DFT results

compound  system  method  remark  d(Ta–O) at the TS (bond formed) [Å]  d(N–Ti) at the TS (bond formed) [Å]  TS bond length of the Ta–N bond that is cleaved [Å]  lower bound on the imaginary frequency of the transition state [cm^-1]
bare anatase TiO₂ (101) slab  reaction Ta(NMe2)5 → Ta(NMe2)4* + NMe2* (dissociative adsorption), periodic surface cell, 1.16 nm²  r2SCAN+rVV10  crowded by its periodic images  2.06  2.10  2.98  51